Calculations on an O vacancy in amorphous In-Zn oxide (In:Zn = 2:1) (168-atom sample no. 8) with HISS + transition-state theory with r²SCAN prefactors (remark: a learned potential made the glass; not checked against measurements; the highest saddle's energy is only estimated; corrected for the glass's own relaxation) yield a base-10 logarithm of the defect diffusivity in cm²/s at 100 °C in the +2 charge state of -19.6, a base-10 logarithm of the defect diffusivity in cm²/s at 200 °C in the +2 charge state of -15.5, a base-10 logarithm of the defect diffusivity in cm²/s at 300 °C in the +2 charge state of -13.0 and a base-10 logarithm of the defect diffusivity in cm²/s at 400 °C in the +2 charge state of -11.2.
Calculations on H interstitial defect in a low-density amorphous InGaZnO4 network (4.75 g cm⁻³) (168-atom model no. 7) with HISS + transition-state theory with r²SCAN prefactors (remark: a learned potential made the glass; the activation energy is too high, to judge by measurements) yield a base-10 logarithm of the defect diffusivity in cm²/s at 100 °C in the +1 charge state of -23.6, a base-10 logarithm of the defect diffusivity in cm²/s at 200 °C in the +1 charge state of -18.9, a base-10 logarithm of the defect diffusivity in cm²/s at 300 °C in the +1 charge state of -15.8 and a base-10 logarithm of the defect diffusivity in cm²/s at 400 °C in the +1 charge state of -13.7.